Simulation summary

Compound, Case, Method, Remark, Thermochemical threshold energy at 0 K [eV]
process CF3O(g) + e⁻ → CF3(g) + O⁺(g) + 2e⁻, parent molecule: trifluoromethoxy radical, B2GP-PLYP-D3(BJ)//ωB97X-D3(BJ), not checked against measurements, 17.70
Br⁻ + Re channel in DEA to gaseous ReBr, -, CCSD(T)//ωB97X-D3(BJ), not checked against measurements; a ground state's spin is unsure, -0.75
I-atom loss on electron ionization of gaseous HfCl2I (products: HfCl2⁺ + I + 2 e⁻), -, r2SCAN-D4//ωB97X-D3(BJ), not checked against measurements, 11.23
gas-phase dissociative electron attachment e⁻ + Hf(NMe2)3 → Hf(NMe2)2 + NMe2⁻, -, B2GP-PLYP-D3(BJ)//ωB97X-D3(BJ), not checked against measurements, 3.33
gas-phase dissociative ionization e⁻ + SnH2(py) → SnH2⁺ (as loosely held pieces) + pyridine + 2 e⁻, py: pyridine, B2GP-PLYP-D3(BJ)//ωB97X-D3(BJ), not checked against measurements, 8.61
gas-phase ion-pair formation e⁻ + AuMe(C2H4) → Au(C2H4)⁺ + CH3⁻ + e⁻, -, ωB97M-V//ωB97X-D3(BJ), not checked against measurements, 9.89
gas-phase ion-pair formation e⁻ + nPrCHO → nPr⁺ (rearranged) + HCO⁻ + e⁻, parent molecule: butanal, ωB97M-V//ωB97X-D3(BJ), not checked against measurements, 10.27
"dissociative electron ionisation of an isolated ScS molecule (products: Sc, S⁺, 2 e⁻)", -, r2SCAN-D4//ωB97X-D3(BJ), not checked against measurements, 15.71